DFT-PBEsol gives the Heusler LiPd2Ga (110) surface (10.5-Å-thick slab) a density of states within about 0.2 eV of the Fermi level of 0.349 states/eV per atom.
DFT-PBE gives the IrPd2NiGe2 (001) surface (No. 115) (6.4-Å-thick slab) a density of states within about 0.2 eV of the Fermi level of 0.698 states/eV per atom.
DFT-r2SCAN gives C16 Zr2Ni (I4/mcm) a density of states within about 0.2 eV of the Fermi level of 0.956 states/eV per atom.
DFT-PBEsol gives the oP10-FeB4 (010) surface (5.3-Å-thick slab) (remark: doubtful) a density of states within about 0.2 eV of the Fermi level of 0.468 states/eV per atom.
MS2 gives the WGe2 (001) surface (No. 139) (16.6-Å-thick slab) a density of states within about 0.2 eV of the Fermi level of 0.631 states/eV per atom.
r2SCAN+SOC predicts that the TaPbS2 (11-20) surface (No. 194) (8.4-Å-thick slab) (remark: doubtful) has a density of states within about 0.2 eV of the Fermi level of 0.567 states/eV per atom.
vdW-DF-cx gives the ordered W0.5Mo0.5 (100) surface (No. 65) (11.0-Å-thick slab) a density of states within about 0.2 eV of the Fermi level of 0.876 states/eV per atom.
DFT-PBE predicts that MoIr (No. 187) has a density of states within about 0.2 eV of the Fermi level of 0.763 states/eV per atom and a mean Fermi velocity of 5.873 10⁵ m/s.